| crystal | system | theory | remark | result |
|---|---|---|---|---|
| a Si dangling bond (backed by three C) with added F near the interface of SiO2 on 4H-SiC(11-20) | 0.8 Å into the 4H-SiC from interface 2 | r2SCAN | one site in one model; the site was built around H, so may be tight; a lower structure may be missing; not checked against measurements | ΔEr for passivation at EF = (Ec + Ev)/2 of 4H-SiC (atoms exchanged with F₂ molecules, negative = exothermic) -5.23 eV; passivation reaction energy (negative if exothermic) from HF, releasing 1/2 H2 (Fermi level at mid-gap of 4H-SiC) -2.41 eV |
| an O vacancy with added F near the interface of amorphous SiO2 on amorphous InGaZnO4 | 1.2 Å into the amorphous InGaZnO4 from interface 2 | r2SCAN | one site in one model; includes a wider rearrangement of the stack; a lower structure may be missing; not checked against measurements | E_reaction (passivation, F₂ reservoir) at EF = E_midgap of amorphous InGaZnO₄, negative for exothermic -4.12 eV; energy change on passivation from HF, evolving 1/2 H₂, with the Fermi level at midgap of amorphous InGaZnO₄ (exothermic < 0) -1.30 eV |